Crystal	Case	Functional	Remark	Average Born effective charge of Mg [e]	Average Born effective charge of Hf [e]	Average Born effective charge of O [e]
monoclinic (P21/c) HfO2 with Mg on 6.25% of the cation sites and compensating vacancies on 3.12% of the O sites	clamped to the polar phase's (111) plane at 0% biaxial strain, in its own lowest orientation, one quasi-random Hf30Mg2O62 cell	r²SCAN+rVV10	the monoclinic phase is strongly distorted	2.25	5.11	-2.55